DFT results

crystal	symmetry	system	functional	remark	result
Ni3Au2Zn3	P-4m2	-	r²SCAN	-	unit cell dimension a 3.753 Å; c lattice constant 7.529 Å
tetragonal BaAu<sub>2</sub>AlSn	P4/nmm	neutral Sn-on-Au antisite (Sn<sub>Au</sub>) (4-fold site), 30-atom supercell	PBEsol	doubtful: a label or description may not fit the structure that was computed	density of electronic states g(E) within roughly 0.4 eV on either side of the Fermi level 0.454 states/eV per atom
orthorhombic NiSi<sub>2</sub>P<sub>3</sub>(100)	Imm2	slab thickness = 7.0 Å	PBEsol	-	surface energy γ 1.00 J m-2
rhombohedral Sc<sub>2</sub>In<sub>2</sub>S	R-3m	-	r²SCAN	-	density of electronic states g(E) within roughly 0.2 eV on either side of the Fermi level 0.602 states/eV per atom